First-principles data

We ran HSE on Sc4Hf3Zr3Co4 (P-1) (remark: doubtful: it includes the strain energy of another functional's geometry) and found that its formation energy is -0.05 eV per atom.
When a two-dimensional structure of monoclinic VMo2Se5Te (Cm) (1 layer) is calculated with LDA (remark: doubtful: it includes the strain energy of another functional's geometry), the formation energy is -0.55 eV per atom.